Computed values

We ran PBE+D3(BJ) on TeSeO₆ (space group P2₁/c) (remark: doubtful: it includes the strain energy of another functional's geometry) and found that its energy of mixing from TeO3 and SeO3 in the Pnma structure is -5.073 meV/atom.